DFT results

r2SCAN meta-GGA predicts that a disordered solid solution of CuGaSSe (I4̄2d, no. 122) has a volume of 20.1 Å³/atom. r2SCAN with HSE06 band edges gives a Mg_Ga center in GaLiO₆Si₂ clinopyroxene (C2/c, no. 15) (remark: further charges may be stable; The perfect crystal gains by a distortion that a defect or a carrier set off in another calculation, so it is probably unstable at 0 K, and these numbers are for the undistorted form) a unpaired electrons (charge 0) of 1 and a unpaired electrons (charge -1) of 0.00. DD-RSH-CAM gives a Hᵢ center in BaCa₅Te₆ (barium calcium telluride) (C2/m, no. 12) a transition level above valence band (+1/-1) of 1.36 eV and a transition level below conduction band (+1/-1) of 1.32 eV. r2SCAN+U predicts that a (112̄)-oriented surface of SrCoF₅ (strontium cobalt fluoride) (C2/c, no. 15) (F termination above F, F and Sr) has a calculated gap at face of 1.85 eV. r2SCAN meta-GGA gives a (001)-oriented surface of NbCoSi (niobium cobalt silicide) (Pnma, no. 62) (Co termination above Si) an outer atoms move out from slab middle (Co) of -0.25 Å. r2SCAN with HSE06 band edges predicts that a V_Mg center in Mg₄TiN₄ (magnesium titanium nitride) (P1̄, no. 2) (2i site at (0.24, 0.98, 0.09), under the growth conditions most favorable for the defect) has a formation energy with Fermi level in mid gap of 4.04 eV. r2SCAN meta-GGA gives BaGa₂O₃S(010) surface (Imm2, no. 44) (2 O termination above 2 Ga, from the bulk band edges) an electron affinity of 3.54 eV. r2SCAN with HSE06 band edges predicts that a V_S center in lisiguangite (BiCuPtS₃) (under growth conditions most conducive to the defect, on the 4a site at (0.24, 0.13, 0.91)) (remark: further charges may be stable) has a formation energy with Fermi level in mid gap of 1.45 eV.